Computed values

monoclinic InGaAlP<sub>3</sub> in Cc, #9, (010) surface, 11.9 Å thick
functional: HSE06
ionization energy: 5.80 eV

monoclinic LaN<sub>2</sub> in C2/c, #15, (010) surface, 6.1 Å thick
functional: PBEsol
E<sub>surf</sub>: 1.12 J m⁻²

orthorhombic ordered MnGaAl<sub>0.5</sub>In<sub>0.5</sub> in Amm2, #38
functional: HSE06
mean density of states in a window of roughly ±0.4 eV centred on E<sub>F</sub>: 0.348 states/eV per atom
spin polarization ratio near the Fermi energy: -22.59 %
maximum site-projected spin moment: 3.932 μ_B

MgAg2SiTe3S in Cm
functional: PET-MAD-S 1.6+D3(BJ) (machine-learned potential)
transverse sound velocity v<sub>t</sub> of the polycrystalline aggregate: 1.686 km/s
Debye temperature from elastic constants: 186.4 K